DFT results

compound	space group	case	method	remark	result
product complex (PC) for the ligand exchange BBr3(g) + Al(CH3)2Cl(g) → BBr2Cl(g) + Al(CH3)2Br(g)	-	total electron spin 0	ωB97X-D3(BJ)	-	entropy difference ΔS vs. free reactants (298 K, 1 bar) -176.3 J/(mol K); Br–Al bond length (additional bond between the reactants) 2.47 angstrom; Mayer bond order of the additional Br–Al bond between the two reactants 0.59; sum of Hirshfeld charges on the atoms of the first reactant 0.01 e
monoclinic HfO2(-111) surface, hydroxylated to 2.3 terminal OH nm⁻² and 2.3 bridging OH nm⁻², with 2.3 H2O nm⁻²	-	reaction O-H* + Ti(OiPr)4 → O-Ti(OiPr)3* + iPrOH (first ligand exchange), periodic surface cell, 1.31 nm²	transition-state theory on r²SCAN+rVV10	this method missed its lab check on barriers; a higher saddle may lie on the way	base-10 logarithm of the rate constant (s⁻¹) at 100 °C, with the adsorbed state as the initial state 4.3; base-10 logarithm of the rate constant (s⁻¹) at 200 °C, with the adsorbed state as the initial state 6.1; base-10 logarithm of the rate constant (s⁻¹) at 300 °C, with the adsorbed state as the initial state 7.3; base-10 logarithm of the rate constant (s⁻¹) at 400 °C, with the adsorbed state as the initial state 8.1
SiH4 adsorbed on Si-terminated tetragonal WSi2(112) precovered with 18.5 W per nm²	-	1.24 nm² cell	rev-vdW-DF2	this method missed its lab check on clean surfaces; an adsorbed state may be short-lived; it may split as it lands; the layer is metastable; it binds differently on the clean surface	adsorption energy difference from the bare surface (positive if weaker) -2.51 eV
SiHCl(ads) → SiCl(ads) + H(ads) on the Rh(100) surface	-	-	harmonic transition-state theory on rev-vdW-DF2	this method missed its lab check on barriers; the saddle is mainly another motion than the bond's breaking	log10 k_fwd (s⁻¹) at 200 °C 9.4; log10 k_fwd (s⁻¹) at 300 °C 9.9; log10 k_fwd (s⁻¹) at 400 °C 10.3; log10 of the backward rate constant in site⁻¹ s⁻¹ at 300 °C and unit coverages -1.3
the intermediate in the aqueous oxidation of the Si-Si bond of SiH2(OH)-SiH3 (a cluster model of silicon) by peracetic acid with HF	-	3 further explicit waters, etchant at 1 mol/L, its parts already together, multistep oxidation; at this point: adduct	ωB97M-V/SMD//B3LYP-D4	-	Si–Si(leaving group) Wiberg bond index 0.92; charge of the central Si in Knizia's intrinsic atomic orbital scheme 0.90 e; IAO charge q(Si) of the leaving atom 0.32 e
non-crystalline In-Zn oxide of metal composition In:Zn = 5:1	-	O atom (bonded to 4 In; 3.23 Å from the defect) at an O vacancy (charge 0; the missing O was bonded to 3 In; nearest metals In at 1.8 Å, In at 1.9 Å, In at 2.4 Å, Zn at 3.0 Å and In at 3.8 Å)	r2SCAN	not checked against measurements; a learned potential made the glass; with the core hole its sign may differ	O 1s binding energy shift in the initial-state approximation, relative to the O mean in the pristine film 0.02 eV; initial-state ΔBE(O 1s) vs. the same atom without the defect -0.14 eV
AlH2Cp adsorbed on Al/Ru-terminated RuAl(110)	-	-	RPBE//rev-vdW-DF2	the same calculation in rev-vdW-DF2 missed its lab check on binding energies; an adsorbate's ring lies on the surface, and has nearly left its metal	Gibbs free energy change on adsorption (harmonic) at 200 °C and 10 Pa -1.33 eV; Gibbs free energy change on adsorption (harmonic) at 300 °C and 10 Pa -1.03 eV; Gibbs free energy change on adsorption (harmonic) at 400 °C and 10 Pa -0.73 eV
Cl_O defect in a-Ga-Zn-O (Ga/Zn = 5/1)	-	at an O site with original bond lengths of 1.81 and 1.92 Å (Ga–O) and 2.02 Å (Zn–O), EF at the CBM, relative to ½Cl2 and ½O2	DD-PBE0	a learned potential made the glass; not checked against measurements; one site in one model; the ion has left its site, so it's more like an interstitial near a neutral vacancy; includes a lasting rearrangement of the glass	energy of formation for charge state -1 2.69 eV
diamond cubic Si	-	Bi_Si-Cl_i associate, most stable configuration of each charge state	HSE06	-	algebraically smallest eigenvalue of Pij, the elastic dipole tensor, in the 0 charge state (positive if the crystal expands) 15.3 eV; middle principal value of the elastic dipole tensor Pij at q = 0 (positive = expands the crystal) 15.3 eV; maximum eigenvalue of the elastic dipole tensor Pij for q = 0 (positive = expansive) 29.1 eV
reaction cyclo[CH(SiH2)CHCHCHCH]* → cyclo[CH(SiH)CHCHCHCH]* + H* on Si-terminated HfSi(210) (axes b < c < a)	-	-	r²SCAN+rVV10//rev-vdW-DF2	the same calculation in rev-vdW-DF2 missed its lab check	reaction barrier measured from the adsorbed reactant 0.33 eV
HfB2	P6/mmm	bismuth diffusing by the vacancy mechanism, substitutional on the Hf site, paired with V_Hf	PBEsol on r²SCAN geometries	not checked against measurements; an upper bound; activation energies built on it missed their lab check	barrier to migration parallel to the (001) plane 5.99 eV; upper bound on the 3D migration barrier 9.07 eV; highest transition-state energy among the impurity hops, referenced to the ground-state impurity–vacancy complex 1.28 eV
gas-phase protolysis SiH(N(CH3)2)3 + HBr → SiHBr(N(CH3)2)2 + HN(CH3)2	-	-	transition-state theory with Eckart tunneling on ωB97M-V//ωB97X-D3(BJ)	this method missed its lab check on rates; overstated, as the saddle lies below the reactants	decadic logarithm of the reaction rate constant in cm³ per molecule per second at 100 °C in the high-pressure limit -11.9; decadic logarithm of the reaction rate constant in cm³ per molecule per second at 200 °C in the high-pressure limit -12.4; decadic logarithm of the reaction rate constant in cm³ per molecule per second at 300 °C in the high-pressure limit -12.7; decadic logarithm of the reaction rate constant in cm³ per molecule per second at 400 °C in the high-pressure limit -12.8
Ru	P63/mmc	interstitial oxygen atom paired with a substitutional phosphorus atom on the ruthenium site, 96-atom host supercell, defects separated by 1.66 Å, no host atom adjacent to both, 3 ruthenium atoms next to the oxygen	r2SCAN	not checked against measurements	binding energy Eb (positive values indicate an attractive interaction) 1.359 eV
a-HfO2/a-InGaZn4O7 stack	-	O atom (bonded to 3 Zn at 1.94 to 2.08 Å and 1 In at 2.21 Å; 4.9 Å from the defect's centre; 3.3 Å into the amorphous InGaZn4O7 from the interface) at an O vacancy with added N (charge +2; spin moment 1 μB; 0.6 Å into the amorphous HfO2 from the interface) in a stack	PBEsol ΔSCF on HSE06 geometries	atoms' shifts narrowly missed their lab check; one small model of the interface; includes a wider rearrangement of the stack	O 1s binding-energy shift excluding final-state screening, vs. the same atom with no defect 0.58 eV; final-state contribution to the O 1s core-level shift relative to the same atom without the defect -0.09 eV
Si–Si scission by aqueous N(CH3)4⁺/OH⁻ in SiH(SiH3)(OH)-SiH3 (Si cluster model)	-	associative route in 1 M pre-associated etchant with 3 extra explicit solvent waters	PBE0-D3(BJ)/SMD//B3LYP-D4	this method missed its lab check	Gibbs free energy barrier at 25 °C (largest rise from the reactants or any preceding minimum) 57.9 kJ/mol; base-10 logarithm of the per-bond Eyring rate in s⁻¹ at 25 °C and a pre-associated etchant concentration of 1 mol L⁻¹ 2.7
4H-SiC	-	Sc_Si-V_C associate, C_h–Si_k site pair, total magnetization 0 μ_B (q = +1) and 1 μ_B (q = 0)	HISS	this method missed its lab check	(0/+1) defect level above the top of the valence band 1.84 eV; (0/+1) defect level below the bottom of the conduction band 1.85 eV